Within r2SCAN, Zr18Nb5Mo3Co2 (P-6m2, no. 187) is found to have an atomic volume of 20.7 Å3/atom.
Within r2SCAN, Al2Hf3N5 (C2/m) is found to have an atomic volume of 10.4 Å3/atom.
Within r2SCAN, GeN (P21/m) is found to have an atomic volume of 13.5 Å3/atom.
AcN (Fm-3m) was studied in r2SCAN, where its atomic volume equals 21.2 Å3/atom.
Within r2SCAN+U, Cu3NiO4 (P-1) is found to have an atomic volume of 9.8 Å3/atom.
Within r2SCAN, Be3In2O4 (I-4m2, no. 119) is found to have an atomic volume of 11.2 Å3/atom.
Mn2CuGa (I4/mmm, no. 139) was studied in r2SCAN, where its atomic volume equals 13.7 Å3/atom.
Within r2SCAN, Mn2Ti3N5 (P4/nmm) is found to have an atomic volume of 9.8 Å3/atom.